{"compound": "InAl7N8", "space_group": "Cm", "system": "neutral V(Al), 4b lattice site, (x, y, z) = (0.34, 0.25, 0.18), Al-rich chemical potential limit", "method": "r²SCAN", "energy of formation [eV]": 9.27}
{"compound": "NbPtSi", "space_group": "Pnma", "system": "neutral V(Si), silicon chemical potential at its upper limit", "method": "r²SCAN", "energy of formation [eV]": 2.19}
{"compound": "TaPNCl7", "space_group": "P21/c", "system": "neutral V(Cl), 4e site (0.21, 0.0, 0.41), under Cl-rich conditions", "method": "r2SCAN+rVV10", "energy of formation [eV]": 2.54}
{"compound": "CaNi2As2", "space_group": "I4/mmm", "system": "neutral Ca vacancy, Ca-rich", "method": "r²SCAN", "energy of formation [eV]": 3.19}
{"compound": "tetragonal SnP", "system": "neutral V(Sn), tin chemical potential at its upper limit", "method": "r²SCAN", "energy of formation [eV]": 1.16}
{"compound": "CaYPd4Al2", "space_group": "P-6m2", "system": "neutral V(Al), aluminum chemical potential at its upper limit", "method": "r²SCAN", "energy of formation [eV]": 2.33}
{"compound": "Cs3Re3S4I4", "space_group": "Fm-3m", "system": "neutral V(I), 24e site (0.29, 0, 0), under I-rich conditions", "method": "r2SCAN+rVV10", "energy of formation [eV]": 2.43}
{"compound": "Gd6WO12", "space_group": "R-3", "system": "neutral V(Gd), gadolinium chemical potential at its upper limit", "method": "r²SCAN", "energy of formation [eV]": 12.88}
{"compound": "W2B", "space_group": "I4/mcm", "system": "neutral V(B), boron chemical potential at its upper limit", "method": "r²SCAN", "energy of formation [eV]": 2.01}
{"compound": "MgAl2SiN4", "space_group": "I-42m", "system": "neutral V(Si), silicon chemical potential at its upper limit", "method": "r²SCAN", "energy of formation [eV]": 11.62}
{"compound": "Ba3Al2Ge2", "space_group": "Immm", "system": "neutral V(Al), aluminum chemical potential at its upper limit", "method": "r²SCAN", "energy of formation [eV]": 1.46}
{"compound": "D022 VAl3", "system": "neutral v(V), vanadium chemical potential at its upper limit", "method": "r²SCAN", "energy of formation [eV]": 2.18}
{"compound": "LiEr3Hg2", "space_group": "Cmmm", "system": "neutral Hg vacancy, Hg-rich", "method": "r²SCAN", "energy of formation [eV]": 2.21}
{"compound": "Mn6Ni16P7", "space_group": "Fm-3m", "system": "neutral V(Mn), manganese chemical potential at its upper limit", "method": "r²SCAN", "remark": "ends as Ni on Mn's site beside a vacancy of Ni", "energy of formation [eV]": 1.54}
{"compound": "Heusler Pd2ZrAl", "space_group": "Fm-3m", "system": "neutral Zr vacancy, Zr-rich", "method": "r²SCAN", "energy of formation [eV]": 1.96}
{"compound": "La2Cu(SeO3)4", "space_group": "P21/c", "system": "neutral V(O), 4e site (0.06, 0.11, 0.83), under O-rich conditions", "method": "r²SCAN", "energy of formation [eV]": 2.32}
{"compound": "tetragonal CuRh2O4", "system": "neutral V(Rh), rhodium chemical potential at its upper limit", "method": "r²SCAN", "energy of formation [eV]": 1.90}
{"compound": "Ru3IrO8", "space_group": "Immm", "system": "neutral Ir vacancy, Ir-rich", "method": "r²SCAN", "energy of formation [eV]": 3.12}
{"compound": "ZrB12", "space_group": "Fm-3m", "system": "neutral V(Zr), zirconium chemical potential at its upper limit", "method": "r²SCAN", "energy of formation [eV]": 5.06}
{"compound": "Zr4TaN4", "space_group": "I4/m", "system": "neutral V(Zr), zirconium chemical potential at its upper limit", "method": "r²SCAN", "energy of formation [eV]": 3.59}
{"compound": "SrZn(SeO3)2", "space_group": "P21/c", "system": "neutral V(Se), 4e site (0.47, 0.5, 0.72), under Se-rich conditions", "method": "r²SCAN", "remark": "ends as another defect, in which one O atom has moved into the empty site", "energy of formation [eV]": 4.78}
{"compound": "ScCrC2", "space_group": "P63/mmc", "system": "neutral V(Cr), chromium chemical potential at its upper limit", "method": "r²SCAN", "energy of formation [eV]": 1.57}
{"compound": "HgWO4", "space_group": "C2/c", "system": "neutral V(Hg), mercury chemical potential at its upper limit", "method": "r²SCAN", "energy of formation [eV]": 4.15}
{"compound": "Si2(CN2)N2", "space_group": "Aea2", "system": "neutral V(N), 8b lattice site, (x, y, z) = (0.03, 0.09, 0.06), N-rich chemical potential limit", "method": "r²SCAN", "energy of formation [eV]": 3.80}